Simulation summary

crystal & space group & method & density of states within about 0.4 eV of the Fermi level [states/eV per atom] \\
\hline
Zr2WMoS8 & Pmm2 & r²SCAN+D3(BJ) & 0.511 \\